DFT results

## InAsF6 (R-3), (10-11) face
DFT (r2SCAN) results
remark: perhaps lowered by a distortion
γ_surf: 0.6 J m⁻²

## AgVOF4 (P2_1/c), (011) face
DFT (r2SCAN) results
γ_surf: 0.2 J m⁻²

## CePt4B (P6/mmm), (0001) face
DFT (r2SCAN) results
γ_surf: 1.6 J m⁻²

## Bi(N3)3 (P-1), (010) surface
DFT (r2SCAN) results
γ_surf: 0.1 J m⁻²

## Ti4InN2 (Cmcm), (001) face
DFT (r2SCAN) results
γ_surf: 1.8 J m⁻²

## Mn2Co3Al (P-3m1), (01-11) surface
DFT (r2SCAN) results
γ_surf: 2.2 J m⁻²

## perovskite CaMnO3 (Pnma), (210) face
r²SCAN+U results
γ_surf: 1.6 J m⁻²

## YAu3(NO2)4(NO3)16 (P-1), (10-2) surface
r²SCAN+rVV10 results
γ_surf: 0.2 J m⁻²